We ran r2SCAN on CoTi3S6 (P-31c) and found that its formation enthalpy is -1.4 eV/atom.
We ran r2SCAN on SrYAgS3 (Pnma) and found that its formation enthalpy is -1.9 eV/atom.
We ran r2SCAN+rVV10 on C6H7ClO3 (Pnma) and found that its formation enthalpy is -0.4 eV/atom.
We ran r2SCAN on Ir$_{6}$Cr$_{5}$Mo (Immm, No. 71) and found that its formation enthalpy is -0.2 eV/atom.